DFT results

compound	space group	theory	result
Hf15RuGe16	Cm	PBEsol	E_f -0.65 eV atom⁻¹
NaSrTa2O6	Cmmm	r²SCAN	modulus of rigidity 105 GPa; modulus of elasticity 262 GPa